Computed values

| Formula | Symmetry | Method | Remark | Energy of mixing from AgInSnTe4 and AgInSnSe4 in the I-4 structure [meV/atom] |
|---|---|---|---|---|
| AgInSnTeSe3 | P1 | optB88-vdW | doubtful: it includes the strain energy of another functional's geometry | 4.023 |